We ran r2SCAN on Ba2Ge in Fm-3m, No. 225 and found that its net magnetic moment μ is 0.00 μB per atom.

We ran r²SCANh on tristrontium tungstate in Cc, No. 9 and found that its computed E_gap is 4.39 eV.